Compound, System, Theory, Remark, Screening function at an interatomic distance of 0.25 Å, Screening function at an interatomic distance of 0.3 Å, Screening function at an interatomic distance of 0.35 Å, Screening function at an interatomic distance of 0.4 Å, Screening function at an interatomic distance of 0.45 Å, Screening function at an interatomic distance of 0.5 Å
"Si–Re pair (neutral atoms, isolated)", "lowest-energy electronic solution found, interaction potential in units of the bare nucleus–nucleus Coulomb energy", scalar-relativistic r2SCAN, not checked against measurements, 0.162, 0.124, 0.0967, 0.0769, 0.0615, 0.0493